First-principles data

PBEsol gives the band of the Hf-Cl stretch of Cl bonded to Hf (one mode per cell) at the reacting site after the step O-HfCl3* + H2O → O-HfCl2(OH)* + HCl (earlier: HfCl4 binds at O-H and loses Cl as HCl) on ZrO2(-111) (monoclinic, hydroxylated, 4.5 bridging OH/nm²) (cell covering 1.3 square nanometres) (remark: such values missed their lab check in r2SCAN+rVV10; the product may have lower forms; less sure, as it couples to atoms that were held) a harm. freq. of 341 cm⁻¹.
ωB97X-D3(BJ) gives the Ti(OH)Cl3···H2O precursor complex on the gas-phase protolysis pathway to Ti(OH)2Cl2 + HCl (singlet state) an entropy relative to the separated reactants at 298 K and 1 bar of -147.8 J/(mol K) and a Hirshfeld fragment charge (first reactant) of -0.18 e.
r2SCAN gives a Zn atom (with a share of the trapped electrons; neighbours O at 2.01, 2.02 and 2.03 Å; nearest metal Zn at 2.59 Å; 4.01 Å from the defect) at interstitial H (charge -1; as a hydroxyl; nearest metals Zn at 2.3 Å, Zn at 2.5 Å, Zn at 2.5 Å, Zn at 2.6 Å and Ga at 2.9 Å) in amorphous indium gallium zinc oxide with an atomic ratio of In:Ga:Zn = 1:1:4 (remark: not checked against measurements; a learned potential made the glass; it may ionize in a larger cell; metals trap two of the electrons, and in HSE06 such forms are almost never as stable as charge +1; includes a lasting rearrangement of the glass; without the cell's charged background, about 0.2 eV higher per unit of positive charge; with the core hole its sign may differ) a Zn 1s binding energy shift in the initial-state approximation, relative to the Zn mean in the pristine film of 0.74 eV and an initial-state ΔBE(Zn 1s) vs. the same atom without the defect of 0.57 eV.
r2SCAN+rVV10 predicts that the etch step (*CH2)SiF3 + HF(g) + NH3(g) → *CH3 + NH3(g) + SiF4(g) (HF breaking the last Si-C back bond, with NH3 as the proton's relay) on low-cristobalite SiO2(101) carrying 4.9 single silanol (≡Si–OH) sites per nm² (computational cell spanning 1.63 nm² in the surface plane) (remark: the saddle covers only a later part of the step; charges from the smooth valence density) has a Bader charge of the reacting C atom at the transition state of -1.19 e, a Bader charge of the reacting Si atom at the transition state of 3.24 e, a Bader charge of the reacting F atom at the transition state of -0.85 e and a Bader charge of the reacting N atom at the transition state of -1.29 e.
transition-state theory on PBEsol gives one adsorbed rhodium atom at a step with a triangular microfacet (B type) on the (0001) surface of hafnium (remark: the same calculation in r2SCAN+rVV10 missed its lab check on barriers; only a scale, as the barrier is under 3 kT) a ledge-diffusion hop rate per path along the step bottom at 100 °C of 9.1e+10 s⁻¹, a ledge-diffusion hop rate per path along the step bottom at 250 °C of 2.2e+11 s⁻¹ and a ledge-diffusion hop rate per path along the step bottom at 400 °C of 3.5e+11 s⁻¹.
PBEsol ΔSCF on HSE06 geometries predicts that an O atom (bonded to 4 Zr at 2.11 to 2.50 Å; 2.1 Å from the defect's centre; 4.4 Å into the amorphous ZrO2 from the interface) at an O vacancy (charge +2; 5.5 Å into the amorphous ZrO2 from the interface) in a stack of a-ZrO2 on a-Al2O3 (remark: atoms' shifts narrowly missed their lab check; one small model of the interface; includes a wider rearrangement of the stack) has an EB − ⟨EB⟩ for O 1s (average taken inside the amorphous ZrO2 without the defect) of 0.60 eV, an initial-state contribution to the O 1s core-level shift relative to the mean line position inside defect-free amorphous ZrO2 of 0.61 eV and a final-state contribution to the O 1s core-level shift relative to the mean line inside defect-free amorphous ZrO2 of -0.01 eV.
r2SCAN predicts that orthorhombic TiSi2 (Cmcm, No. 63) (C49 (a < c < b), (010)/[100] shear system, other stresses relaxed) (remark: past the first instability in r2SCAN) has a strain perpendicular to the slip plane at a shear strain of 21% of 4.6 %, a strain perpendicular to the slip plane at a shear strain of 22.8% of 5.2 % and a strain perpendicular to the slip plane at a shear strain of 24.5% of 5.3 %.
LAK on r2SCAN geometries gives an O atom (bonded to 1 In and 3 Zn; 3.04 Å from the defect) at interstitial H (charge -1; as H on metal; nearest metals Zn at 1.6 Å, In at 1.9 Å, Zn at 2.4 Å, Zn at 3.1 Å and Zn at 3.4 Å) in a-InZnO (In:Zn = 1:3) (remark: such values missed their lab check; a learned potential made the glass; usually not the lowest form at this charge) an oxygen-17 quadrupolar coupling C_Q of -3.49 MHz.
PBEsol on HSE06 geometries gives F on O's site next to a vacancy of O in hexagonal La2O3 (P-3m1) (charge -1, spin 1, on the O site with 6 La at a mean 2.73 Å and the O site with 4 La at a mean 2.39 Å, about Cs symmetry, nucleus: La with 7 O at 2.32 to 2.75 Å, 6.62 Å from the atom with the most spin, mean of 2 alike) a Voronoi atomic spin population ρ of 0.007 electrons.
rev-vdW-DF2 predicts that the reaction SiCH3* + H* → CH4* + Si* on Si-terminated tetragonal MoSi2(112) precovered with 14.5 O per nm² (1.24 nm² of surface per periodic cell) (remark: not checked against measurements; the surface itself rearranges; the layer rearranges into a higher form than its reference, and a lower one may exist; the layer has a lower arrangement that the search missed; may include a further rebuilding of the surface) has a reaction energy at infinite separation of the adsorbed species of 0.12 eV.
r2SCAN ΔSCF on r2SCAN+rVV10 geometries gives a C atom (bonded to 2 O and C) of intact adsorbed acetic acid on bare (110) face of In0.5Ga0.5As (0.69 nm⁻² coverage) (remark: its lab check passed, but had no case like this; the alloy is an ordered stand-in; less sure, as electrons probably drifted into a level that the hole pulls down) a BE(C 1s) relative to E_vac of the surface prior to adsorption (single-line experimental calibration) of 293.50 eV.
PBEsol on rescaled r2SCAN geometries gives B_i diffusion in tetragonal Nb4N3 (I4/mmm, No. 139) (pathway passes through substitutional B on the N site, with the N atom kicked out) (remark: not checked against measurements; a lower path may have been missed) a 3D migration energy barrier Em without zero-point correction of 4.93 eV and a migration energy Em for three-dimensional diffusion including r2SCAN ZPE of 4.90 eV.
r2SCAN-D4//ωB97X-D3(BJ) (ωB97X-V for some structures) gives the gas-phase ligand exchange Ru(Me-amd)2(CO)2 + BCl3 → Ru(Me-amd)Cl(CO)2 + BCl2N(C(CH3)(NCH3))(CH3) (Me-amd: N,N'-dimethylacetamidinate) (remark: not checked against measurements) a ΔHr(T = 298 K) of -24.4 kJ mol⁻¹.
HSE06 gives Ca on Ga's site next to Ge on Ga's site in β-Ga2O3 (C2/m) (in its lowest form at each charge) (remark: not checked against measurements) a relaxation volume ΔV_rel of the 0 charge state of 11.4 Å³, a biaxial strain coefficient of the formation energy, (001) plane, tensile strain positive, charge state q = 0 of -212 meV/% and a strain derivative of the defect formation energy under uniaxial tension along [100], charge state 0 of -50 meV/%.
transition-state theory on PBEsol gives a single Sb adatom at a close-packed step on the Ta(110) surface (remark: the same calculation in r2SCAN+rVV10 missed its lab check on barriers; the prefactor is assumed, and may be tenfold off) a push-out rate per path for descending the step at 25 °C of 0.00039 s⁻¹, a push-out rate per path for descending the step at 100 °C of 0.54 s⁻¹, a push-out rate per path for descending the step at 250 °C of 2100 s⁻¹ and a push-out rate per path for descending the step at 400 °C of 200000 s⁻¹.
rev-vdW-DF2 gives the reaction Si2H6* → 2 SiH3* on Si-terminated tetragonal WSi2(112) precovered with 14.5 Si per nm² (1.24 nm² of surface per periodic cell) (remark: this method missed its lab check on clean surfaces' barriers; the surface itself rearranges; the layer rearranges into a lower form than its reference; the search may have missed a lower arrangement of the layer) an activation barrier for the back reaction starting from separately adsorbed products of 2.60 eV.
HSE06 gives S on O's site next to interstitial F in monoclinic HfO2 (P21/c) (charge 0, spin 1/2, on the O site with 3 Hf at a mean 2.08 Å, about C1 symmetry, nucleus: Hf with 7 O at 2.04 to 2.24 Å, 4.08 Å from the atom with the most spin) (remark: this charge is never the stable one; the isotropic part lacks core polarization) a ¹⁷⁷Hf HFC principal value Aii (lowest in magnitude) of 9.90 MHz, a ¹⁷⁷Hf principal hyperfine coupling constant (middle by magnitude) of 10.1 MHz and a ¹⁷⁷Hf principal hyperfine coupling constant (largest in magnitude) of 16.4 MHz.
PBEsol gives orthorhombic HfSi2 (Cmcm, No. 63) (C49 phase (c < a < b setting), (010)[001] shear, remaining stress components relaxed to zero) a Cauchy shear stress τ under 19.2% shear deformation of 15.2 GPa, a Cauchy shear stress τ under 20.1% shear deformation of 15.0 GPa and a Cauchy shear stress τ under 21% shear deformation of 14.5 GPa.
r2SCAN predicts that Sn substituting for Ni at the (011) twin boundary in MnP-type NiSi (one solute atom per 0.66 nm²) (remark: not checked against measurements) has a change in Griffith work of interfacial separation per solute atom (Rice-Wang, negative if embrittling), solute at the energetically preferred site on either fracture surface of -2.95 eV, a ΔW_sep (solute at its lowest-energy fracture-surface site) of -0.71 J/m^2 and a surface segregation energy from a substitutional site in bulk NiSi, solute at its most stable site on either fracture surface (negative if bound) of -3.88 eV.
r2SCAN+rVV10//rev-vdW-DF2 predicts that the reaction CCHCHCHC* → CHCHCHC* + C* on Ru/Si-terminated CsCl-type RuSi(110) precovered with 14.4 Si per nm² (0.97 nm² cell) (remark: the same calculation in rev-vdW-DF2 missed its lab check on clean surfaces' barriers; the surface itself rearranges; the barrier may be too high, as the path starts above the reactants' lowest state; the layer rearranges into a higher form than its reference, and a lower one may exist) has an activation barrier relative to the adsorbed reactant of 1.74 eV and an activation barrier for the back reaction starting from separately adsorbed products of 0.99 eV.
r2SCAN gives an O atom (bonded to 3 In and 1 Ga; to 2 In and 1 Ga without the defect; 3.78 Å from the defect) at interstitial H (charge -1; as a hydroxyl; nearest metals Ga at 2.4 Å, In at 2.5 Å, In at 2.6 Å, Ga at 2.6 Å and Ga at 2.8 Å) in amorphous In-Ga oxide (In:Ga = 1:1) (remark: not checked against measurements; a learned potential made the glass; it may ionize in a larger cell; metals trap two of the electrons, and in HSE06 such forms are almost never as stable as charge +1; includes a lasting rearrangement of the glass; without the cell's charged background, about 0.2 eV higher per unit of positive charge; with the core hole its sign may differ) an O 1s binding energy shift in the initial-state approximation, relative to the O mean in the pristine film of -0.05 eV and an initial-state ΔBE(O 1s) vs. the same atom without the defect of 0.07 eV.
ωB97M-V//r2SCAN+rVV10 predicts that the reaction Ga* + 3 F* + 2 H(Me2amd)(g) → Ga vacancy + GaF(Me2amd)2(g) + 2 HF(g) (Me2amd = N,N'-dimethylacetamidinate) at a top Ga atom (originally bonded to 5 F) on amorphous GaF3 model (simulation cell with a 1.39 nm² cross-section parallel to the surface) (remark: r2SCAN+rVV10 missed its lab check on which materials etch; one site of one small amorphous model) has an overall reaction energy, normalized per atom removed of 2.53 eV.
r2SCAN with HSE06 band edges gives an Al_Sr center in orthorhombic SrBi2Ta2O9 (Cmc21, No. 36) (each chemical potential set to the energy per atom of the pure element) (remark: not checked against measurements) an E_form (EF at midgap) of 1.85 eV and a most stable charge state with the Fermi level at midgap of 1 e.
r2SCAN on PBEsol geometries predicts that Ni solute substituting for Au at the edge dislocation with Burgers vector 1/2⟨110⟩ in cubic Au (Fm-3m, No. 225) (1/2⟨110⟩(111) slip system, dislocation line along ⟨112⟩, one defect every 10.0 Å along the dislocation) (remark: this method missed its lab check in other metals) has a binding energy to the dislocation (positive = attractive) of 0.11 eV.